DFT results

bixbyite Y2O3, nearest-neighbor Zr_Y–Ca_Y pair, charge -1, spin 1/2, on the Y site with 6 O at a mean 2.28 Å and the Y site with 6 O at a mean 2.28 Å, about C1 symmetry, nucleus: Y with 6 O at 2.24 to 2.37 Å, 3.81 Å from the atom with the most spin / HSE06 (remark: hardly checked against measurements for such a metal; the orbital term is left out, and may be large; the isotropic part lacks core polarization) / isotropic ⁸⁹Y hyperfine coupling a -12.1 MHz / axial ⁸⁹Y hyperfine coupling b (A∥ = a + 2b) -2.31 MHz